compound, symmetry, case, theory, result
CaSiZn, No. 194, "(112̄0)-oriented surface, 6.3 Å thin film", r2SCAN meta-GGA, average DOS within approximately ±0.2 eV of the Fermi level 0.422 states/eV per atom
GaNiZr, No. 189, -, vdW-DF2, average DOS within approximately ±0.2 eV of the Fermi level 0.440 states/eV per atom
AlSiY, No. 109, "(110)-oriented surface, 4.3 Å thin film", r2SCAN meta-GGA, average DOS within approximately ±0.2 eV of the Fermi level 0.337 states/eV per atom
Al₂Ir₂La, -, "(100)-oriented slab, slab thickness of about 8 Å, surface indexed in the ordered cell", r2SCAN meta-GGA, average DOS within approximately ±0.2 eV of the Fermi level 0.566 states/eV per atom
FOV, No. 92, "(001)-oriented surface, 4.6 Å thin film", DFT (PBEsol), average DOS within approximately ±0.2 eV of the Fermi level 0.553 states/eV per atom; spin polarization near the Fermi level 100 %; maximum local spin moment 1.554 μ_B
AlFe₃Sc₂, No. 194, "(101̄0)-oriented surface, 8.6 Å thin film", HSE06 hybrid DFT, average DOS within approximately ±0.2 eV of the Fermi level 0.451 states/eV per atom; spin polarization near the Fermi level 18.19 %; maximum local spin moment 2.925 μ_B
LaP₅Y₄, No. 71, "(100)-oriented surface, 8.0 Å thin film", DFT (PBEsol), average DOS within approximately ±0.2 eV of the Fermi level 0.139 states/eV per atom
S₃Sc₂Y, No. 164, -, BEEF-vdW, average DOS within approximately ±0.2 eV of the Fermi level 0.509 states/eV per atom
Ag₂Au₃In, No. 187, "(112̄0)-oriented surface, 8.9 Å thin film", HSE12s, average DOS within approximately ±0.2 eV of the Fermi level 0.306 states/eV per atom
Mg6Ir2Rh, -, "(0001) film, about 8 Å thick (on the ordered crystal's own axes), with In for the outermost Mg", DFT-LDA, average DOS within approximately ±0.2 eV of the Fermi level 0.278 states/eV per atom
CN₂Sc₆, No. 12, -, r2SCAN meta-GGA, average DOS within approximately ±0.2 eV of the Fermi level 0.578 states/eV per atom
GaSnTe, R-3m, "sheet, 2 layers", vdW-DF-cx, average DOS within approximately ±0.2 eV of the Fermi level 0.113 states/eV per atom